When Sc5NiN6 in P-3m1 is calculated with AM05, the largest local spin magnetic moment μ_spin is 0.545 μ_B. When ordered MgS0.5Se0.5 in P-4m2 is calculated with PBEsol, the cell parameter a is 4.098 Å, the unit-cell edge length c is 5.782 Å, the mass density is 2.730 g cm⁻³, the mean distance to the closest neighbouring atom is 2.486 Å, the shortest Se–neighbor distance in the first coordination shell is 2.553 Å and the maximum first-shell bond length around selenium is 2.553 Å.